DFT results

ligand-exchange pathway from TaBr$_{5}$ + BH$_{3}$ to TaHBr$_{4}$ + BH$_{2}$Br in the gas phase by collision-limit rate theory on ωB97M-V//ωB97X-D3(BJ) (remark: not checked against measurements; no saddle was found, and the real rate may be far lower) -> log10 of an upper limit on the reaction probability per collision at 100 °C in the high-pressure limit -1.5, log10 of an upper limit on the reaction probability per collision at 200 °C in the high-pressure limit -1.0, log10 of an upper limit on the reaction probability per collision at 300 °C in the high-pressure limit -0.7, log10 of an upper limit on the reaction probability per collision at 400 °C in the high-pressure limit -0.5